Relaxed structures from a DFT study of Sb on P's site at the In core of the 90° Shockley partial in InP (F-43m)

They can include metastable forms and reference structures, such as a clean host or a free molecule. Learned potentials proposed many of the starting structures, and made any amorphous part.

The defect in the dipole's cell (In288P287Sb), relaxed in r2SCAN:
576
Lattice="20.4103 -20.5032 0.021 22.9027 20.5032 -0.0398 0 0 16.707" pbc="T T T"
P 21.266 -17.523 0.036
In 23.652 -16.657 0.032
P 16.29 -14.094 0.033
P 23.534 -14.1 0.019
In 18.706 -13.243 0.021
In 25.914 -13.209 0.023
P 11.417 -10.69 0.027
P 18.676 -10.678 0.008
P 25.885 -10.66 0.007
In 13.839 -9.822 0.026
In 28.281 -9.801 0.009
P 13.883 -7.244 0.024
In 8.944 -6.41 0.014
In 16.318 -6.401 0.005
P 37.698 -3.906 0.004
P 16.447 -3.835 0.005
In 3.974 -2.994 0.012
P 3.676 -0.437 0.026
P 39.793 -0.446 -0.007
In 1.237 0.432 0.037
P 36.905 2.933 0.026
In 39.313 3.846 0.009
P 31.887 6.341 0.016
P 17.446 6.462 -0.013
In 34.313 7.226 0
In 19.841 7.304 -0.02
In 27.021 7.254 -0.019
P 27.048 9.817 -0.014
P 19.839 9.851 -0.008
In 15.05 10.665 0.006
In 22.24 10.697 -0.015
In 29.47 10.658 -0.002
P 15.009 13.203 0.048
P 29.434 13.226 -0.017
P 22.187 13.25 -0.006
In 17.398 14.058 -0.01
In 24.591 14.097 -0.015
P 24.473 16.654 -0.016
In 19.65 17.501 -0.009
In 14.57 0.615 0.141
In 31.89 3.755 0.054
In 33.204 -3.071 0.214
P 33.951 -0.607 0.827
In 12.064 0.701 1.384
P 35.978 -0.611 1.8
P 29.986 -0.493 1.908
In 25.392 0.446 1.937
P 27.209 -3.858 2.037
P 12.698 -3.703 2.037
In 22.513 -2.976 2.047
In 29.612 -3.035 2.036
P 22.953 -0.438 2.005
P 25.708 2.991 2.03
P 11.459 3.118 2.004
In 28.172 3.81 2.031
In 13.815 4.022 2.028
P 17.656 -17.511 2.126
In 20.059 -16.654 2.12
P 19.925 -14.098 2.107
P 27.113 -14.092 2.098
In 15.027 -13.286 2.12
In 22.325 -13.244 2.101
P 15.032 -10.7 2.118
P 22.287 -10.687 2.09
P 29.456 -10.686 2.088
In 31.859 -9.877 2.073
In 10.214 -9.802 2.117
In 17.458 -9.844 2.099
In 24.685 -9.822 2.09
P 31.842 -7.351 2.065
P 17.511 -7.274 2.093
P 24.713 -7.267 2.073
P 10.224 -7.214 2.101
In 19.937 -6.42 2.081
In 27.113 -6.412 2.069
In 12.654 -6.306 2.075
P 5.209 -3.856 2.11
P 20.086 -3.858 2.071
In 36.514 -3.118 2.108
In 7.627 -2.998 2.113
In 15.233 -2.953 2.082
P 15.801 -0.434 2.116
In 4.809 0.423 2.141
In 18.222 0.44 2.102
In 40.897 0.441 2.094
P 4.441 2.968 2.098
P 18.484 2.993 2.08
In 35.55 3.694 2.092
In 6.808 3.865 2.074
In 20.894 3.863 2.069
P 35.508 6.3 2.081
P 20.997 6.419 2.074
P 28.241 6.38 2.059
P 13.858 6.535 2.069
In 30.679 7.219 2.106
In 9.084 7.279 2.077
In 16.269 7.309 2.075
In 23.406 7.276 2.071
P 16.254 9.842 2.091
P 23.429 9.833 2.078
P 30.7 9.802 2.086
In 18.645 10.7 2.085
In 25.842 10.678 2.077
P 18.584 13.245 2.097
P 25.801 13.239 2.079
In 20.974 14.101 2.083
In 28.215 14.084 2.077
P 20.847 16.654 2.087
In 23.234 17.513 2.07
P 22.919 20.066 2.059
In 34.228 -6.529 2.187
P 7.26 -0.442 2.178
P 33.027 2.875 2.202
P 34.164 -4.003 2.337
In 32.309 0.398 2.509
In 28.807 0.416 3.974
P 30.619 -4.081 4.105
P 23.66 -3.852 4.139
In 26.067 -2.984 4.119
P 19.412 -0.459 4.145
P 26.413 -0.439 4.089
P 39.587 -0.433 4.096
In 21.83 0.438 4.12
In 37.083 0.404 4.106
P 29.35 2.935 4.143
P 22.087 2.99 4.141
In 24.514 3.849 4.129
P 24.611 6.409 4.149
P 21.26 -17.524 4.207
In 23.651 -16.665 4.199
P 16.279 -14.116 4.2
P 23.519 -14.113 4.19
In 18.695 -13.259 4.192
In 25.908 -13.256 4.184
P 11.417 -10.701 4.202
P 18.672 -10.695 4.185
P 25.856 -10.708 4.175
In 28.249 -9.87 4.173
In 13.824 -9.785 4.195
In 21.083 -9.84 4.177
P 21.127 -7.28 4.167
P 28.236 -7.335 4.157
P 13.847 -7.189 4.187
In 30.651 -6.594 4.16
In 8.983 -6.374 4.197
In 16.304 -6.402 4.177
In 23.532 -6.409 4.158
P 37.674 -3.867 4.235
P 8.961 -3.795 4.186
P 16.431 -3.837 4.168
In 3.944 -3.016 4.194
In 11.439 -2.982 4.18
In 18.899 -2.986 4.156
P 3.589 -0.467 4.18
Sb 11.497 -0.18 4.17
In 1.165 0.427 4.19
In 8.561 0.532 4.172
In 14.71 0.58 4.164
P 7.998 3.024 4.17
P 36.859 2.96 4.166
P 14.886 3.107 4.162
In 39.293 3.821 4.159
In 10.359 3.903 4.167
In 17.324 3.881 4.161
P 31.873 6.349 4.218
P 10.294 6.446 4.16
P 17.413 6.43 4.17
In 34.312 7.209 4.176
In 12.665 7.333 4.16
In 19.815 7.283 4.163
In 27.037 7.25 4.152
P 19.824 9.835 4.175
P 27.063 9.817 4.16
P 12.644 9.855 4.158
In 15.059 10.641 4.19
In 22.225 10.689 4.168
In 29.485 10.671 4.174
P 15.025 13.166 4.233
P 22.169 13.243 4.174
P 29.466 13.246 4.164
In 17.384 14.088 4.191
In 24.572 14.087 4.166
P 24.444 16.643 4.163
In 19.622 17.53 4.162
In 31.848 3.769 4.281
In 32.916 -3.138 4.404
P 32.195 -0.651 4.919
P 30.155 -0.666 5.852
P 24.689 -7.288 6.249
In 27.09 -6.453 6.244
P 20.088 -3.856 6.241
P 27.147 -3.904 6.216
In 29.549 -3.154 6.177
In 22.516 -2.979 6.235
P 36.064 -0.451 6.238
P 7.253 -0.444 6.163
P 15.809 -0.434 6.207
P 22.925 -0.439 6.237
In 4.8 0.42 6.221
In 18.235 0.437 6.202
In 25.345 0.449 6.221
In 40.79 0.423 6.215
P 18.49 2.99 6.236
P 25.687 2.993 6.229
In 28.141 3.828 6.22
In 20.902 3.857 6.226
P 21.001 6.414 6.245
P 28.235 6.392 6.248
In 9.084 7.276 6.242
In 23.412 7.269 6.238
In 25.846 10.67 6.25
P 25.801 13.233 6.25
In 23.212 17.52 6.244
P 22.847 20.068 6.205
P 17.612 -17.521 6.292
In 20.023 -16.671 6.285
P 19.905 -14.111 6.283
P 27.112 -14.096 6.269
In 22.307 -13.258 6.274
In 15.067 -13.246 6.291
P 15.049 -10.671 6.273
P 22.271 -10.7 6.268
P 29.452 -10.69 6.26
In 31.854 -9.868 6.279
In 10.22 -9.814 6.298
In 17.472 -9.829 6.274
In 24.668 -9.84 6.257
P 17.517 -7.264 6.261
P 31.831 -7.343 6.273
P 10.228 -7.222 6.29
In 34.224 -6.516 6.331
In 19.942 -6.415 6.255
In 12.655 -6.307 6.301
P 5.207 -3.859 6.278
P 12.699 -3.702 6.322
In 7.624 -2.998 6.256
In 15.235 -2.953 6.256
In 36.447 -2.985 6.31
P 4.441 2.966 6.255
P 11.457 3.118 6.328
In 35.638 3.81 6.296
In 6.809 3.861 6.268
In 13.813 4.02 6.295
P 35.557 6.382 6.265
P 13.857 6.534 6.251
In 30.672 7.233 6.3
In 16.265 7.314 6.265
P 16.249 9.847 6.288
P 23.432 9.827 6.251
P 30.699 9.811 6.27
In 18.638 10.707 6.264
P 18.574 13.252 6.282
In 20.961 14.116 6.258
In 28.214 14.08 6.25
P 20.824 16.667 6.256
P 34.147 -3.998 6.414
P 33.198 2.962 6.354
In 33.637 0.449 6.685
In 12.061 0.702 6.961
In 29.166 0.396 8.132
P 26.636 -0.442 8.221
In 14.572 0.615 8.18
In 25.9 -13.23 8.342
P 25.861 -10.685 8.343
In 28.255 -9.838 8.339
P 21.125 -7.27 8.349
P 28.254 -7.301 8.335
In 23.536 -6.405 8.34
P 30.653 -3.956 8.309
P 16.451 -3.836 8.332
P 23.676 -3.844 8.325
In 18.908 -2.993 8.328
In 26.089 -2.963 8.312
P 19.323 -0.452 8.316
P 3.625 -0.441 8.317
P 39.692 -0.434 8.334
In 1.174 0.42 8.315
In 21.745 0.439 8.312
P 29.407 2.948 8.276
P 22.064 2.987 8.32
P 15.014 3.124 8.337
In 17.397 3.926 8.336
In 24.493 3.856 8.316
P 24.598 6.412 8.332
P 17.445 6.462 8.346
In 27.027 7.245 8.339
In 19.84 7.305 8.336
P 12.65 9.825 8.342
P 27.051 9.809 8.342
P 19.837 9.852 8.346
In 22.237 10.702 8.338
P 29.436 13.221 8.345
P 22.18 13.255 8.34
In 24.582 14.1 8.336
P 24.459 16.657 8.326
In 19.599 17.525 8.345
P 21.246 -17.53 8.364
In 23.634 -16.67 8.356
P 16.282 -14.109 8.382
P 23.519 -14.114 8.355
In 18.694 -13.252 8.375
P 11.421 -10.706 8.391
P 18.671 -10.686 8.367
In 13.839 -9.827 8.371
In 21.083 -9.832 8.358
P 13.884 -7.247 8.352
In 30.654 -6.483 8.351
In 8.945 -6.412 8.372
In 16.32 -6.403 8.352
P 8.852 -3.848 8.371
P 37.636 -3.846 8.401
In 3.961 -2.994 8.368
In 11.27 -2.96 8.392
In 37.211 0.34 8.421
In 8.143 0.42 8.36
P 36.875 2.923 8.366
P 7.943 2.985 8.365
In 31.897 3.748 8.434
In 39.278 3.823 8.354
In 10.27 3.964 8.384
P 31.89 6.336 8.383
P 10.256 6.49 8.357
In 34.323 7.204 8.372
In 12.66 7.298 8.354
In 15.044 10.678 8.378
In 29.472 10.652 8.36
P 14.99 13.213 8.421
In 17.359 14.116 8.363
In 33.005 -3.057 8.488
P 10.513 -0.48 8.591
P 33.663 -0.7 8.873
P 29.972 -0.508 10.342
P 15.672 -0.388 10.292
In 25.388 0.431 10.309
P 27.085 -14.059 10.434
In 22.323 -13.25 10.445
P 22.283 -10.693 10.442
P 29.447 -10.64 10.436
In 31.863 -9.854 10.44
In 24.68 -9.831 10.435
P 24.703 -7.278 10.428
P 31.853 -7.331 10.424
In 12.665 -6.361 10.421
In 19.935 -6.409 10.439
In 27.101 -6.422 10.42
P 27.188 -3.873 10.406
P 12.742 -3.775 10.368
P 20.077 -3.845 10.43
In 22.51 -2.976 10.41
In 29.588 -3.039 10.403
In 15.236 -2.93 10.394
P 22.926 -0.434 10.384
In 18.125 0.441 10.368
In 40.904 0.43 10.401
P 4.389 2.977 10.436
P 18.492 2.983 10.42
P 25.709 2.98 10.389
In 28.18 3.793 10.39
In 6.743 3.901 10.42
In 13.824 3.9 10.432
In 20.899 3.857 10.412
P 35.521 6.268 10.448
P 13.837 6.442 10.437
P 20.999 6.413 10.423
P 28.246 6.368 10.417
In 9.047 7.337 10.419
In 16.239 7.279 10.434
In 23.406 7.277 10.421
P 23.431 9.835 10.427
P 30.703 9.792 10.448
In 18.629 10.694 10.433
In 25.844 10.684 10.428
P 18.573 13.241 10.436
P 25.804 13.245 10.427
In 20.962 14.102 10.428
In 28.218 14.1 10.432
P 20.837 16.651 10.417
In 23.221 17.512 10.411
P 22.925 20.066 10.375
P 17.639 -17.518 10.468
In 20.039 -16.662 10.457
P 19.923 -14.103 10.455
In 15.029 -13.295 10.474
P 15.037 -10.705 10.464
In 10.213 -9.808 10.477
In 17.458 -9.834 10.456
P 17.507 -7.258 10.452
P 10.223 -7.215 10.46
In 34.221 -6.424 10.541
P 5.214 -3.842 10.466
In 7.622 -2.934 10.471
In 36.487 -2.873 10.495
P 7.123 -0.403 10.526
P 36.045 -0.393 10.532
In 4.707 0.428 10.46
P 11.416 3.088 10.478
In 35.587 3.638 10.485
In 30.687 7.202 10.477
P 16.24 9.82 10.452
P 34.152 -3.9 10.62
P 33.059 2.83 10.554
In 32.386 0.315 10.767
In 10.998 0.603 10.831
In 28.803 0.418 12.37
In 37.439 0.41 12.425
In 23.619 -16.657 12.547
P 23.511 -14.105 12.542
In 18.717 -13.241 12.546
In 25.896 -13.238 12.535
P 18.683 -10.678 12.54
P 25.855 -10.692 12.528
In 13.834 -9.804 12.545
In 21.095 -9.83 12.533
In 28.242 -9.838 12.524
P 21.13 -7.27 12.525
P 28.243 -7.308 12.512
P 13.859 -7.214 12.539
In 30.659 -6.564 12.51
In 16.298 -6.366 12.529
In 23.538 -6.408 12.517
In 9.018 -6.288 12.545
P 30.645 -4.054 12.468
P 23.661 -3.852 12.505
P 37.707 -3.859 12.531
P 16.405 -3.786 12.52
P 9.044 -3.67 12.533
In 3.934 -3.003 12.542
In 11.605 -3.011 12.532
In 18.878 -2.965 12.508
In 26.071 -2.99 12.495
P 12.443 -0.56 12.522
P 3.545 -0.46 12.528
P 19.254 -0.419 12.497
P 26.406 -0.445 12.467
In 1.141 0.429 12.527
In 21.719 0.439 12.467
In 14.779 0.454 12.513
In 8.471 0.609 12.499
P 29.358 2.934 12.51
P 14.951 2.999 12.514
P 22.074 2.985 12.493
P 7.892 3.116 12.522
In 24.505 3.848 12.477
In 39.323 3.85 12.525
In 17.348 3.865 12.512
In 10.232 4.062 12.511
P 17.411 6.413 12.52
P 24.612 6.412 12.499
P 10.256 6.57 12.515
In 34.319 7.197 12.523
In 12.672 7.323 12.514
In 19.811 7.274 12.51
In 27.038 7.263 12.497
P 19.823 9.825 12.516
P 27.075 9.835 12.51
P 12.654 9.852 12.515
In 15.056 10.672 12.539
In 22.223 10.686 12.514
In 29.499 10.703 12.524
P 22.17 13.239 12.516
P 29.499 13.29 12.514
In 17.394 14.105 12.529
In 24.57 14.089 12.513
P 24.439 16.642 12.505
In 19.664 17.525 12.521
P 21.233 -17.523 12.555
P 16.307 -14.091 12.556
P 11.422 -10.71 12.557
P 39.869 -0.43 12.553
P 36.928 2.959 12.569
In 31.883 3.706 12.636
P 31.889 6.306 12.58
P 15.025 13.203 12.572
In 32.948 -3.094 12.724
P 32.281 -0.612 13.357
P 30.212 -0.629 14.237
In 11.077 0.603 14.268
In 29.605 -3.112 14.542
P 36.26 -0.457 14.524
P 7.159 -0.396 14.502
P 19.925 -14.094 14.642
P 27.091 -14.05 14.638
In 15.081 -13.236 14.642
In 22.327 -13.245 14.637
P 15.055 -10.663 14.636
P 22.287 -10.688 14.625
P 29.451 -10.627 14.619
In 10.214 -9.807 14.637
In 17.475 -9.812 14.625
In 24.685 -9.829 14.621
In 31.863 -9.837 14.623
P 24.711 -7.276 14.608
P 31.855 -7.306 14.62
P 10.223 -7.213 14.633
P 17.512 -7.243 14.611
In 19.939 -6.402 14.608
In 27.112 -6.435 14.607
P 27.2 -3.886 14.585
P 5.22 -3.84 14.619
P 20.07 -3.841 14.593
In 22.499 -2.975 14.589
In 36.539 -3.003 14.617
In 7.629 -2.933 14.596
In 15.237 -2.927 14.647
P 22.864 -0.43 14.571
In 4.737 0.435 14.578
In 18.134 0.441 14.637
In 25.288 0.458 14.557
In 40.975 0.455 14.635
P 4.397 2.982 14.614
P 18.497 2.984 14.6
P 25.674 2.998 14.58
P 11.41 3.098 14.558
In 28.129 3.846 14.56
In 35.687 3.831 14.643
In 6.748 3.911 14.622
In 13.826 3.899 14.597
In 20.905 3.856 14.583
P 13.838 6.44 14.59
P 21.001 6.414 14.595
P 28.228 6.406 14.596
P 35.569 6.397 14.624
In 30.672 7.23 14.634
In 9.051 7.347 14.608
In 16.239 7.279 14.609
In 23.41 7.273 14.586
P 16.24 9.82 14.624
P 23.433 9.832 14.599
P 30.698 9.811 14.616
In 18.635 10.677 14.606
In 25.847 10.679 14.597
P 18.588 13.222 14.607
P 25.807 13.243 14.597
In 20.975 14.093 14.612
In 28.22 14.1 14.595
P 20.856 16.642 14.611
In 23.238 17.511 14.605
P 22.974 20.067 14.623
P 17.647 -17.506 14.667
In 20.049 -16.652 14.656
In 34.248 -6.474 14.68
In 12.666 -6.362 14.657
P 12.744 -3.775 14.694
P 15.678 -0.385 14.734
P 33.257 2.919 14.742
P 34.205 -3.938 14.755
In 33.922 0.43 15.053
In 29.109 0.433 16.443
P 10.507 -0.488 16.473
P 26.606 -0.428 16.547
In 37.385 0.39 16.609
P 29.395 2.972 16.619
In 21.089 -9.826 16.71
P 21.13 -7.264 16.696
P 28.305 -7.253 16.699
In 23.541 -6.4 16.691
In 30.709 -6.414 16.7
P 30.79 -3.856 16.67
P 8.852 -3.846 16.702
P 23.68 -3.839 16.669
In 11.273 -2.968 16.673
In 18.901 -2.991 16.696
In 26.091 -2.956 16.654
P 19.314 -0.451 16.697
In 8.141 0.43 16.685
In 21.731 0.446 16.669
P 7.941 2.993 16.681
P 22.059 2.993 16.683
P 15.014 3.123 16.692
In 17.397 3.926 16.685
In 24.486 3.865 16.669
In 10.269 3.968 16.659
P 24.594 6.419 16.684
P 10.257 6.494 16.67
In 12.662 7.297 16.671
P 12.653 9.825 16.675
